Computed values

Within r2SCAN meta-GGA, NiS2 (P-4m2) is found to have a lowest of the three principal plasma energies of 3.07 eV, a fraction of incident solar radiation absorbed by a flat surface of 34 %, a light transmittance τv of a layer of thickness 200 nm under daylight illumination of 0.0 %, a spectral reflectance at 633 nm of 58 %, a plasmonic FOM (−Re ε/Im ε) at 633 nm of 0.44 and a polarization contrast in reflectance at 633 nm of 15 points. PdAsS (P213) (wavelength: 633, thickness: 10) was studied in GGA-PBEsol, where its lowest of the three principal plasma energies equals 3.14 eV, its spectral reflectance at 633 nm equals 47 %, its plasmonic FOM (−Re ε/Im ε) at 633 nm equals 0.00, its CIELAB L* equals 70, its CIE a* equals 5 and its b* value equals -6. Within r2SCAN+rVV10, CsRh2Ge2 (I4/mmm) (wavelength: 633, thickness: 10) is found to have a lowest of the three principal plasma energies of 2.11 eV, a spectral reflectance at 633 nm of 39 %, a plasmonic FOM (−Re ε/Im ε) at 633 nm of 0.00, a CIELAB L* of 71, a CIE a* of -3 and a b* value of -1. Within GGA-PBEsol, CaAgAl2 (R-3m) (wavelength: 350, thickness: 10) is found to have a lowest of the three principal plasma energies of 3.83 eV, an intermediate principal plasma energy normalized to the largest of 1, a spectral reflectance at 350 nm of 55 %, a plasmonic FOM (−Re ε/Im ε) at 350 nm of 0.48, a CIELAB L* of 82 and a CIE a* of 1. Within r2SCAN meta-GGA, BaOsO3 (Pm-3m) is found to have a lowest of the three principal plasma energies of 4.08 eV, a fraction of incident solar radiation absorbed by a flat surface of 56 % and a light transmittance τv for a 20-nm-thick layer of 86 %. Within r2SCAN+rVV10, NaCuP (P63/mmc) is found to have a lowest of the three principal plasma energies of 2.34 eV, a fraction of incident solar radiation absorbed by a flat surface of 43 %, a plasmonic FOM (−Re ε/Im ε) at 633 nm of 5.04 and a spectral reflectance at 633 nm of 67 %. Mg3Zn5B (P-62m) (wavelength: 633, thickness: 10) was studied in GGA-PBEsol, where its lowest of the three principal plasma energies equals 5.92 eV, its spectral reflectance at 633 nm equals 74 %, its plasmonic FOM (−Re ε/Im ε) at 633 nm equals 1.21, its CIELAB L* equals 85, its CIE a* equals 3 and its b* value equals 0.00. Within GGA-PBEsol, CuZnGe (F-43m) (wavelength: 633, thickness: 10) is found to have a lowest of the three principal plasma energies of 8.16 eV, an intermediate principal plasma energy normalized to the largest of 1, a spectral reflectance at 633 nm of 47 %, a plasmonic FOM (−Re ε/Im ε) at 633 nm of 0.00, a CIELAB L* of 79 and a CIE a* of -4. MgPt2ZnSn2 (P-4m2) (wavelength: 633, thickness: 10) was studied in GGA-PBEsol, where its lowest of the three principal plasma energies equals 6.58 eV, its spectral reflectance at 633 nm equals 81 %, its plasmonic FOM (−Re ε/Im ε) at 633 nm equals 2.43, its CIELAB L* equals 82, its CIE a* equals 12 and its b* value equals 29. Ag2Sr3O4Cl2 (I4/mmm) was studied in r2SCAN meta-GGA, where its lowest of the three principal plasma energies equals 0.05 eV, its fraction of incident solar radiation absorbed by a flat surface equals 67 %, its plasmonic FOM (−Re ε/Im ε) at 633 nm equals 0.00, its spectral reflectance at 633 nm equals 10 % and its light transmittance τv of a layer of thickness 10 nm under daylight illumination equals 89 %. Within GGA-PBEsol, Li5Mg2In2Al (R-3m) (wavelength: 300, thickness: 10) is found to have a lowest of the three principal plasma energies of 5.06 eV, an intermediate principal plasma energy normalized to the largest of 1, a spectral reflectance at 300 nm of 67 %, a plasmonic FOM (−Re ε/Im ε) at 300 nm of 1.48, a CIELAB L* of 91 and a CIE a* of -3. RePt6Cu2 (P-3m1) (wavelength: 633, thickness: 10) was studied in GGA-PBEsol, where its lowest of the three principal plasma energies equals 3.66 eV, its spectral reflectance at 633 nm equals 71 %, its plasmonic FOM (−Re ε/Im ε) at 633 nm equals 0.67, its CIELAB L* equals 86, its CIE a* equals 0.00 and its b* value equals 2. Within r2SCAN+rVV10, ReCuAl (P4/nmm) (wavelength: 633, thickness: 10) is found to have a lowest of the three principal plasma energies of 1.67 eV, a spectral reflectance at 633 nm of 40 %, a plasmonic FOM (−Re ε/Im ε) at 633 nm of 0.00, a CIELAB L* of 73, a CIE a* of -2 and a b* value of -8. Ca2AuN (Cmcm) was studied in r2SCAN+rVV10, where its lowest of the three principal plasma energies equals 0.28 eV, its fraction of incident solar radiation absorbed by a flat surface equals 57 %, its plasmonic FOM (−Re ε/Im ε) at 1550 nm equals 0.00, its spectral reflectance at 1550 nm equals 53 %, its light transmittance τv of a layer of thickness 10 nm under daylight illumination equals 31 % and its polarization contrast in reflectance at 1550 nm equals 53 points. Within GGA-PBE, B2 MgHg (wavelength: 633, thickness: 10) is found to have a lowest of the three principal plasma energies of 9.85 eV, a spectral reflectance at 633 nm of 86 %, a plasmonic FOM (−Re ε/Im ε) at 633 nm of 2.71, a CIELAB L* of 89, a CIE a* of 10 and a b* value of 2. Within r2SCAN+rVV10, Na11Ni4Ga2Al (P-4m2) (wavelength: 555, thickness: 10) is found to have a lowest of the three principal plasma energies of 2.30 eV, an intermediate principal plasma energy normalized to the largest of 1 and an energy width of the hyperbolic regime of 0.00 eV. Within r2SCAN meta-GGA, Nb3AlB5 (P-62m) (wavelength: 633, thickness: 10) is found to have a lowest of the three principal plasma energies of 5.03 eV, a spectral reflectance at 633 nm of 71 %, a plasmonic FOM (−Re ε/Im ε) at 633 nm of 0.87, a CIELAB L* of 84, a CIE a* of -1 and a b* value of 15. Within r2SCAN meta-GGA, Li13Mg8Cu15Sb4 (P-3m1) is found to have a lowest of the three principal plasma energies of 0.29 eV and an intermediate principal plasma energy normalized to the largest of 1. B2 SrCd was studied in r2SCAN meta-GGA, where its lowest of the three principal plasma energies equals 5.19 eV, its fraction of incident solar radiation absorbed by a flat surface equals 33 %, its plasmonic FOM (−Re ε/Im ε) at 633 nm equals 0.57, its spectral reflectance at 633 nm equals 59 % and its light transmittance τv for a 10-nm-thick layer equals 41 %. LiSbTe (F-43m) (wavelength: 250, thickness: 10) was studied in r2SCAN meta-GGA, where its lowest of the three principal plasma energies equals 9.99 eV, its lowest plasmon energy equals 4.84 eV, its optical transmission window width above the lowest-energy plasmon equals 0.06 eV, its spectral reflectance at 250 nm equals 9 %, its plasmonic FOM (−Re ε/Im ε) at 250 nm equals 0.00 and its CIELAB L* equals 99. TlTaSe2 (P63/mmc) (wavelength: 633, thickness: 200) was studied in GGA-PBEsol, where its lowest of the three principal plasma energies equals 2.94 eV, its intermediate principal plasma energy normalized to the largest equals 1, its spectral reflectance at 633 nm equals 34 %, its plasmonic FOM (−Re ε/Im ε) at 633 nm equals 0.00, its CIELAB L* equals 63 and its CIE a* equals 1. AcPt2 (P6/mmm) (wavelength: 633, thickness: 10) was studied in GGA-PBE, where its lowest of the three principal plasma energies equals 3.60 eV, its spectral reflectance at 633 nm equals 53 %, its plasmonic FOM (−Re ε/Im ε) at 633 nm equals 0.00, its CIELAB L* equals 79, its CIE a* equals -2 and its b* value equals 2. Li3Cu2P2 (P-4m2) was studied in r2SCAN meta-GGA, where its lowest of the three principal plasma energies equals 4.38 eV, its fraction of incident solar radiation absorbed by a flat surface equals 50 %, its plasmonic FOM (−Re ε/Im ε) at 633 nm equals 0.00, its spectral reflectance at 633 nm equals 3 %, its light transmittance τv of a layer of thickness 10 nm under daylight illumination equals 92 % and its polarization contrast in reflectance at 633 nm equals 0 points. Within r2SCAN meta-GGA, AuIr2S4 (P2/m) is found to have a lowest of the three principal plasma energies of 1.19 eV, a fraction of incident solar radiation absorbed by a flat surface of 71 %, a light transmittance τv of a layer of thickness 200 nm under daylight illumination of 10 % and an intermediate principal plasma energy normalized to the largest of 0.82. Within r2SCAN meta-GGA, CsNb2Te4 (Pmm2) is found to have a lowest of the three principal plasma energies of 0.95 eV, a fraction of incident solar radiation absorbed by a flat surface of 69 %, a plasmonic FOM (−Re ε/Im ε) at 633 nm of 0.00, a spectral reflectance at 633 nm of 33 % and a light transmittance τv of a layer of thickness 10 nm under daylight illumination of 48 %. Within r2SCAN+rVV10, Na2Ta3O6 (P-62m) is found to have a lowest of the three principal plasma energies of 0.25 eV, a fraction of incident solar radiation absorbed by a flat surface of 79 %, a plasmonic FOM (−Re ε/Im ε) at 633 nm of 0.00 and a spectral reflectance at 633 nm of 15 %. CaPtP (I41md) (wavelength: 800, thickness: 10) was studied in GGA-PBEsol, where its lowest of the three principal plasma energies equals 3.72 eV, its intermediate principal plasma energy normalized to the largest equals 1, its spectral reflectance at 800 nm equals 47 %, its plasmonic FOM (−Re ε/Im ε) at 800 nm equals 0.00, its CIELAB L* equals 74 and its CIE a* equals 0.00. MgHgCd (I4mm) (wavelength: 300, thickness: 10) was studied in GGA-PBEsol, where its lowest of the three principal plasma energies equals 5.18 eV, its intermediate principal plasma energy normalized to the largest equals 1, its spectral reflectance at 300 nm equals 85 %, its plasmonic FOM (−Re ε/Im ε) at 300 nm equals 3.95, its CIELAB L* equals 94 and its CIE a* equals 0.00. Ca2YO3 (C2/m) was studied in r2SCAN meta-GGA, where its lowest of the three principal plasma energies equals 4.52 eV, its fraction of incident solar radiation absorbed by a flat surface equals 33 %, its plasmonic FOM (−Re ε/Im ε) at 633 nm equals 2.64, its spectral reflectance at 633 nm equals 73 %, its light transmittance τv of a layer of thickness 10 nm under daylight illumination equals 92 % and its polarization contrast in reflectance at 633 nm equals 20 points. Within GGA-PBEsol, AcAl2Si2 (I4/mmm) (wavelength: 555, thickness: 10) is found to have a lowest of the three principal plasma energies of 5.15 eV, an intermediate principal plasma energy normalized to the largest of 0.74, a spectral reflectance at 555 nm of 68 %, a plasmonic FOM (−Re ε/Im ε) at 555 nm of 0.41, a CIELAB L* of 86 and a CIE a* of -1. Within r2SCAN+rVV10, InHf2N3 (R-3m) is found to have a lowest of the three principal plasma energies of 1.32 eV, a fraction of incident solar radiation absorbed by a flat surface of 64 %, a plasmonic FOM (−Re ε/Im ε) at 633 nm of 0.00 and a spectral reflectance at 633 nm of 36 %. Within r2SCAN+rVV10, Zr2SnN (P63/mmc) (wavelength: 633, thickness: 10) is found to have a lowest of the three principal plasma energies of 3.47 eV, a spectral reflectance at 633 nm of 50 %, a plasmonic FOM (−Re ε/Im ε) at 633 nm of 0.00, a CIELAB L* of 78, a CIE a* of -1 and a b* value of -4.